Calculated properties

* HgCuAgGeTe₄(101) surface [I4̄]: r2SCAN+rVV10 surface energy 0.42 J/m²
* Y4ZnGa3 [Pmm2]: Meep, on r2SCAN wire-grid extinction ratio at 365 nm 18.6 dB, wire-grid transmittance at 365 nm 65 %
* BaNa₂GeO₄ [I4̄2m]: r2SCAN bulk modulus 73 GPa
* Ti₄ScN₆ [Cmcm], wavelength: 5000, thickness: 10: r2SCAN least plasma energy over polarisations 1.19 eV, ratio of the second-greatest to the greatest of the three principal plasma energies 0.41, reflectance at 5000 nm 66 %, plasmonic quality −ε1/ε2 at 5000 nm 1.37, lightness L* 64, redness a* -2
* Mg₂Cu₃SbO₆ [R3̄c]: r2SCAN depth of absorption at 30.4 nm by TDDFT 19.2 nm, depth of absorption at 58.4 nm by TDDFT 9.1 nm, reflectance at 30.4 nm by TDDFT 0.64 %, reflectance at 58.4 nm by TDDFT 9 %, depth of absorption at 30.4 nm over that at 58.4 nm 2.11
* γ-Ge3N4 [Fd-3m], (100) surface: r2SCAN surface energy 1.92 J/m²
* GaBa₄O [P2₁/m]: r2SCAN, for the best-conducting or the mean polarisation (remark: above a zero of ε1 at 0.18 eV that is too damped to count) energy of the lowest plasmon for the best-conducting or the mean polarisation 5.20 eV
* InSiP [Imm2]: r2SCAN+rVV10 formation energy -0.18 eV per atom